Computed values

r²SCAN, of the electrons alone, at long wavelengths gives CsAlP2O7 (P21/c, monoclinic) a Δn of 0.021 and a refraction index of 1.618.